Calculated properties

Calculations on a vacancy of O next to interstitial H in alpha-Al2O3 (space group R-3c) (charge 0, spin 1/2, about C1 symmetry, nucleus: Al with 1 H at 1.65 Å and 5 O at 1.85 to 2.00 Å, 3.43 Å from the atom with the most spin) with HSE06 (remark: this charge is never the stable one; the isotropic part lacks core polarization) yield a ²⁷Al principal hyperfine constant Aii (smallest in magnitude) of 231 MHz, an intermediate-magnitude principal value of the ²⁷Al hyperfine tensor of 231 MHz and a largest-magnitude principal value of the ²⁷Al hyperfine tensor of 265 MHz.